Calculated properties

formula, case, method, remark, base-10 logarithm of the zero-point-corrected forward rate in s⁻¹ at 125 °C, base-10 logarithm of the zero-point-corrected forward rate in s⁻¹ at 400 °C, "log10 k_r (s⁻¹, ZPE-corrected, T = 125 °C)", "log10 k_r (s⁻¹, ZPE-corrected, T = 400 °C)"
a Ge dangling bond (backed by three Ge) near the interface of GeO2 on Ge(001), "1.5 Å into the Ge from interface 2, total charge 0, reaction: Ge-H + H′2 → Ge-H′ + HH′", r²SCAN + transition-state theory with a kT/h prefactor, one path at one site in one model; not checked against measurements, -10.2, -0.5, -10.1, -0.5
regular C-O bond near the interface of SiO2 on 4H-SiC(1-100), "0.4 Å into the amorphous SiO2 from interface 1, total charge 0, reaction: C-O + HF → C-F + H-O", RPBE + transition-state theory with a kT/h prefactor, one path at one site in one model; may include a change elsewhere in the stack; not checked against measurements, -9.4, 0.0, 3.8, 7.7